Calculated properties

formula & symmetry & system & functional & remark & result \\
\hline
HZO (HfZrO$_4$) & Pc, monoclinic & $\mathrm{Va_{O}}$–$\mathrm{Al_{Zr}}$ complex, polar orthorhombic phase, Hf and Zr in alternate (001) planes, charge +2, spin 1/2, on the O site with 2 Hf and 2 Zr at a mean 2.19 Å, about C1 symmetry, nucleus: Hf with 7 O at 2.02 to 2.34 Å, 2.34 Å from the atom with the most spin & PBEsol on HSE06 geometries & the isotropic part lacks core polarization & isotropic ¹⁷⁷Hf hyperfine coupling a -6.44 MHz; axial ¹⁷⁷Hf hyperfine coupling b (A∥ = a + 2b) 0.39 MHz \\
otherwise H-passivated 4H-SiC(000$\bar{1}$) surface with bilayer-high steps & - & reaction SiH2(g) → SiH2* (addition to dangling bonds; the Si atom bridges the two sites) at two neighbouring atoms of a step's edge (bare Si and bare Si), 2.62 nm² surface cell & HSE06-D3(BJ)//r²SCAN+rVV10 & not checked against measurements; a structure isn't fully relaxed; its electronic state is in doubt & reaction energy (from the separated reactants to the product) -4.54 eV \\
reduced-density amorphous InGaZnO$_4$ (ρ = 5.53 g cm⁻³) & - & O atom (bonded to 1 In, 2 Ga and 1 Zn; 3.51 Å from the defect) at an O vacancy (charge 0; the missing O was bonded to 2 In and 1 Ga; nearest metals In at 1.5 Å, Ga at 1.7 Å, In at 2.5 Å, Zn at 3.2 Å and In at 3.5 Å) & HSE06 on r²SCAN geometries & such values missed their lab check; a learned potential made the glass & quadrupole coupling C_Q of ¹⁷O -3.75 MHz \\
polar orthorhombic (Pca21) HfO2 with Al on 6.25% of the cation sites and compensating vacancies on 1.56% of the O sites & - & clamped to the polar phase's (001) plane at -2% biaxial strain, in its own lowest orientation, one quasi-random Hf30Al2O63 cell & r²SCAN+rVV10 & not checked against measurements & shortest edge of the pseudocubic cell 4.898 Å; middle edge of the pseudocubic cell 5.118 Å; longest edge of the pseudocubic cell 5.239 Å \\
clean TiN(100) surface & - & ordered monolayer of the amine C8H19N (R-NH2 → RNH2*, R = octyl), coverage 3.2 molecules nm⁻², 2 per surface cell & BEEF-vdW on rev-vdW-DF2 geometries & this kind of calculation missed its lab check; such changes were mostly too negative & change in work function on coating -1.28 eV \\
bare Ru(0001) & - & reaction Ru(tmm)(CO)3 → C7H5O3Ru* + H* (by C-H scission; Ru(tmm)(CO)3 = tricarbonyl(trimethylenemethane)ruthenium) at a full inhibitor layer of hexanethiol (bound by HexSH → C6H13S* + ½ H2; 5.7 per nm²), less one molecule per cell,, 1.57 nm² cell & r²SCAN+rVV10 & - & reacting C-H distance at the transition state 1.59 Å; reacting H-Ru distance at the transition state 1.65 Å; reacting C-Ru distance at the transition state 2.09 Å \\
atomic O adsorbed on GaAs(100)-(2×2), ending in As-S pairs & - & adsorbate density 0.78 nm^-2 & r²SCAN+rVV10 & a bond of the surface opens & shortest bond from adsorbate O to surface Ga 1.83 Å; shortest bond from adsorbate O to surface As 1.74 Å \\
SiH$_3$O⁻ formation from AlH$_2$(OSiH$_3$) by gas-phase DEA with loss of neutral AlH$_2$ & - & - & CCSD(T)//ωB97X-D3(BJ) & not checked against measurements & thermochemical threshold energy at 0 K 2.66 eV \\
O-covered Mo(110) (8.0 O atoms per nm² on the terrace) & - & etch step *MoO + *O → MoO2(g) (the Mo is an adatom, and takes O from the terrace), 1.12 nm² surface cell & rev-vdW-DF2//r²SCAN+rVV10 & not checked against measurements; the initial surface has a lower form & reaction energy (to the adsorbed products, before desorption) 0.15 eV; reaction energy (to the adsorbed product in its lowest form found) -0.42 eV \\
[Ni(C$_3$H$_4$N$_2$)(OH)(H$_2$O)$_4$]⁺ cation in water & - & octahedral, triplet, ligand bound by 1 ring N, protonated at ring N; ligand, in any protonation state: pyrazole & ωB97M-V/SMD//B3LYP-D4 with no outer waters & - & intrinsic atomic orbital charge on Ni 1.37 e; intrinsic atomic orbital charge on the pyrazole ligand 0.06 e; mean intrinsic atomic orbital charge per water ligand 0.08 e; intrinsic atomic orbital charge on the hydroxide ligand -0.76 e; intrinsic atomic orbital charge on the most positive H 0.430 e; spin population on Ni 1.76 \\
the reaction CHC* → CH* + C* on Rh(111) & - & - & harmonic transition-state theory on RPBE//rev-vdW-DF2 & - & log10 of the forward rate constant in s⁻¹ (200 °C) 3.6; log10 of the forward rate constant in s⁻¹ (300 °C) 5.1; log10 of the forward rate constant in s⁻¹ (400 °C) 6.3; log10 of the backward rate constant in s⁻¹ (300 °C, per site at unit coverages) 1.6 \\
cubic yttrium oxide & - & $\mathrm{H_{i}}$, 0 charge state, S = 1/2, symmetry close to C3 & r²SCAN on HSE06 geometries & this charge is never the stable one & net spin on all the H atoms 0.58 electrons; net spin on all the O atoms 0.41 electrons; net spin on all the Y atoms 0.00 electrons \\
α-quartz SiO2 & P3221 & As on Si's site next to B on Si's site, charge -1, spin 1/2, about C1 symmetry, nucleus: O with 1 Si at 1.61 Å and 1 As at 1.75 Å, 1.75 Å from the atom with the most spin & PBEsol on HSE06 geometries & this charge is never the stable one & isotropic ¹⁷O hyperfine coupling a -28.3 MHz; axial ¹⁷O hyperfine coupling b (A∥ = a + 2b) -7.64 MHz; quadrupole coupling eQVzz/h of ¹⁷O -7.18 MHz; net spin on the atom (in its Voronoi cell) 0.045 electrons \\
Sn-doped SrTiO$_3$ perovskite (3 Sn replacing Ti per 8 f.u.) & - & P1, one SQS, σ$_{ij}$ = 0 & DD-PBE0 on r²SCAN+rVV10 geometries & not checked against measurements & calculated band gap 3.90 eV \\
ZnO (P63mc) with Si on 1.39% of the Zn sites (5.9×10²⁰ cm⁻³) & - & periodic array of neutral dopants, at the undoped r2SCAN lattice & r2SCAN & not checked against measurements & change from spin-orbit coupling in the Fermi level's depth in the band (undoped host with as many electrons in rigid bands) 0.001 eV \\
Mg + Cs system (two neutral atoms in free space) & - & lowest-energy state found, with respect to the isolated atoms & scalar-relativistic r²SCAN & not checked against measurements & interaction energy (0.2 Å apart) 11411.0 eV; interaction energy (0.25 Å apart) 7045.2 eV; interaction energy (0.3 Å apart) 4694.1 eV; interaction energy (0.35 Å apart) 3254.4 eV; interaction energy (0.4 Å apart) 2298.1 eV; interaction energy (0.45 Å apart) 1666.6 eV \\